We ran r2SCAN+rVV10 on C39H32CuIOP2 (P1) and found that its mean Cu Bader volume is 16.6 Å³, its mean H Bader volume is 6.8 Å³, its mean C Bader volume is 11.2 Å³, its mean P Bader volume is 11.2 Å³, its mean O Bader volume is 12.3 Å³ and its mean I Bader volume is 55.8 Å³.